{"compound": "SnGeSi6O16", "space_group": "C2, No. 5", "system": "under biaxial strain of -2% in the (010) plane", "method": "PBEsol", "energy relative to the unstrained cell [meV/atom]": 1.978, "mean in-plane stress, positive in tension [GPa]": -0.846}
{"compound": "CdHgS2", "space_group": "R3m, No. 160", "system": "+1% [11-20] uniaxial strain, lateral dimensions fixed", "method": "WC", "energy relative to the unstrained cell [meV/atom]": 0.800, "uniaxial stress, positive in tension [GPa]": 1.054}
{"compound": "cubic barium titanate", "system": "+3.6% shear, axes [001] and [110]", "method": "CHGNet 0.3.0 (machine-learned potential)", "energy relative to the unstrained cell [meV/atom]": 4.978, "shear stress [GPa]": 3.400}
{"compound": "wolframite-type nickel tungstate", "system": "[100] axis strained uniaxially by +2.4%", "method": "CHGNet 0.3.0 (machine-learned potential)", "energy relative to the unstrained cell [meV/atom]": 1.958, "uniaxial stress, positive in tension [GPa]": 2.348}